Computed values

Compound	Symmetry	Case	Method	Remark	Result
wurtzite AlN with Zn on 16.7% of the cation sites and Ti on 16.7% of the cation sites	-	(0001) film at -3% biaxial strain, one quasi-random Al32Zn8Ti8N48 cell, uniform polarization reversal through the layered hexagonal structure	r2SCAN+rVV10	not checked against measurements	switching barrier 565.2 meV per formula unit; energy of the reversed state relative to the start, with the dopants left in place -2.1 meV per formula unit; spontaneous polarization (half the charge switched along c) 143.8 μC/cm²
rutile germanium dioxide	P42/mnm	point defect W_Ge, charge +1, spin 1/2, about D2h symmetry, nucleus: O with 3 Ge at 1.87 to 1.92 Å, 3.46 Å from the atom with the most spin, mean of 4 alike	hybrid DFT (HSE06)	-	isotropic ¹⁷O hyperfine coupling a -5.81 MHz; axial ¹⁷O hyperfine coupling b (A∥ = a + 2b) -1.01 MHz; quadrupole coupling eQVzz/h of ¹⁷O 8.13 MHz; field-gradient asymmetry η 0.08; net spin on the atom (in its Voronoi cell) 0.006 electrons; net s spin on the atom (in its PAW sphere) 0.001 electrons
BN	F-43m	C on B's site next to O on N's site, charge -1, spin 1/2, about Cs symmetry, nucleus: B with 4 N at 1.52 to 1.59 Å, 2.11 Å from the atom with the most spin, mean of 2 alike	r2SCAN on HSE06 geometries	-	quadrupole coupling eQVzz/h of ¹¹B 0.33 MHz; net spin on the atom (in its Voronoi cell) 0.013 electrons
C on O's site with added H near the interface of amorphous Al2O3 on β-Ga2O3(-201)	-	3.4 Å into the β-Ga2O3 from interface 1	DFT (r2SCAN)	one site in one model; a metastable level in HSE06; includes a wider rearrangement of the stack; the same calculation in HSE06 missed its lab check	transition level above valence band of β-Ga2O3 (+3/+2) 1.91 eV
Ge-doped BAs (F-43m, 3.12% of B sites substituted, 1.1×10²¹ cm⁻³)	-	periodic dopants in the neutral charge state, lattice vectors of the r2SCAN-relaxed undoped host	DFT (r2SCAN)	the same calculation in HSE06 missed its lab check	change from spin-orbit coupling in the optical effective mass (undoped host with as many electrons in rigid bands) 0.0 %
amorphous 2:1:1 indium-gallium-zinc oxide	-	O atom (bonded to 2 Ga and 1 Zn; to 1 In, 2 Ga and 1 Zn without the defect; 1.63 Å from the defect) at an O vacancy (charge +2; the missing O was bonded to 2 Ga and 1 Zn; nearest metals Ga at 1.8 Å, Zn at 1.9 Å, Ga at 2.7 Å, Ga at 2.7 Å and Ga at 3.4 Å)	LAK on r2SCAN geometries	such values missed their lab check; a learned potential made the glass	quadrupole coupling C_Q of ¹⁷O 4.57 MHz
gas-phase ion-pair formation e⁻ + MgPhCl → MgCl⁻ + Ph⁺ + e⁻	-	-	PBE0-D3(BJ)//ωB97X-D3(BJ)	not checked against measurements	thermochemical threshold energy at 0 K 9.65 eV
gaseous Ti(NEt2)	-	name: (diethylamido)titanium	binary-encounter-Bethe (BEB) theory on G0W0 levels//ωB97X-D3(BJ)	not checked against measurements; a ground state's spin is unsure	electron-impact ionization rate coefficient (Maxwellian electrons, kT = 2 eV) 2.5e-15 m³/s; electron-impact ionization rate coefficient (Maxwellian electrons, kT = 3 eV) 1.1e-14 m³/s; electron-impact ionization rate coefficient (Maxwellian electrons, kT = 5 eV) 4.5e-14 m³/s; electron-impact ionization rate coefficient (Maxwellian electrons, kT = 10 eV) 1.7e-13 m³/s
zinc-blende indium phosphide	F-43m	point defect P_In, charge +1, spin 1/2, about C3v symmetry, nucleus: In with 4 P at 2.54 to 2.61 Å, 6.44 Å from the atom with the most spin, mean of 3 alike	DD-PBE0 on HSE06 geometries	its structure isn't quite that of the measured centre; the isotropic part lacks core polarization	isotropic ¹¹⁵In hyperfine coupling a 99.2 MHz; axial ¹¹⁵In hyperfine coupling b (A∥ = a + 2b) 5.18 MHz
fluorinated monoclinic ZrO2(-111) surface at a F coverage of 18.0 nm⁻²	-	ligand transfer F* + TiCl4 → Cl* + TiFCl3, which hands Cl to a top Zr atom (originally bonded to 5 F and 3 O; already with 2 Cl in place of as many F), 1.33 nm² supercell	rev-vdW-DF2//r2SCAN+rVV10	r2SCAN+rVV10 missed its lab check on barriers; a lower path may exist; other bonds change too; the ligand ends on another atom; the products lie above the transition state; the saddle covers only part of the step; the starting surface has a lower form; the surface is metastable, as it has a lower form	overall barrier (largest rise from any state to a later one, desorption included) 1.02 eV
parallel GaS bilayer along the AbbA BccB → AbbA CaaC sliding path	-	+4% in-plane biaxial strain, sites labeled bottom to top, uppercase for anions and lowercase for cations	DFT-LDA	the same calculation in r2SCAN+rVV10 missed its lab check	width of a shear domain wall (Frenkel-Kontorova model) 3.66 nm
bare Au(111) substrate	-	ordered monolayer of the phosphonic acid C11H23O3P (R-PO(OH)2 → RPO3H* + ½ H2, R = undec-10-enyl), 3.43 × 10¹⁴ molecules/cm², 1 per cell	rev-vdW-DF2	not checked against measurements; without the herringbone reconstruction	reaction energy per molecule (from the uncoated surface and the gas, negative if favourable) -1.23 eV; reaction energy per area (from the uncoated surface and the gas, negative if favourable) -4.2 eV/nm²; work function of the uncoated surface 5.46 eV